Computed values

| formula | space group | method | remark | result |
|---|---|---|---|---|
| InBiSe$_3$ | #160 | r2SCAN and r2SCAN+rVV10 | signs depend on the cell's orientation | r$_{33}$^el -2.54 pm/V; r$_{22}$^el -0.83 pm/V; r$_{51}$^el -0.70 pm/V; r$_{13}$^el -0.52 pm/V |
| Ag2ZnSnS4 | I-4 | r2SCAN meta-GGA | signs depend on the cell's orientation | r$_{41}$^el -2.16 pm/V; r$_{63}$^el -2.13 pm/V; r$_{13}$^el -0.98 pm/V; r$_{51}$^el -1.00 pm/V |
| SrBPO$_5$ | #152 | r2SCAN meta-GGA | signs depend on the cell's orientation | r$_{41}$^el 0.00 pm/V; r$_{11}$^el -0.06 pm/V |
| Au$_2$CaGeSe$_2$S$_2$ | #5 | r2SCAN and r2SCAN+rVV10 | signs depend on the cell's orientation | r$_{12}$^el 1.49 pm/V; r$_{41}$^el 0.05 pm/V; r$_{63}$^el -0.15 pm/V; r$_{43}$^el -0.94 pm/V; r$_{32}$^el -0.78 pm/V; r$_{22}$^el 0.57 pm/V |
| AlGaSb$_2$ | #122 | r2SCAN and r2SCAN+rVV10 | signs depend on the cell's orientation | r$_{63}$^el -3.68 pm/V; r$_{41}$^el -3.71 pm/V |
| K3Cu(CN)4 | R3c | r2SCAN meta-GGA | signs depend on the cell's orientation | r$_{33}$^el 0.82 pm/V; r$_{13}$^el -0.80 pm/V; r$_{22}$^el 0.19 pm/V; r$_{51}$^el -0.81 pm/V |
| Cd$_4$Te$_3$S | #25 | r2SCAN and r2SCAN+rVV10 | signs depend on the cell's orientation | r$_{42}$^el 4.15 pm/V; r$_{23}$^el 4.09 pm/V; r$_{51}$^el -3.71 pm/V; r$_{13}$^el -3.68 pm/V; r$_{33}$^el 0.14 pm/V |
| Ca4MgAl2Si3O14 | P1 | r2SCAN meta-GGA | signs depend on the cell's orientation | r$_{53}$^el 0.13 pm/V; r$_{33}$^el 0.09 pm/V; r$_{31}$^el 0.13 pm/V; r$_{23}$^el -0.04 pm/V; r$_{12}$^el 0.04 pm/V; r$_{43}$^el -0.08 pm/V |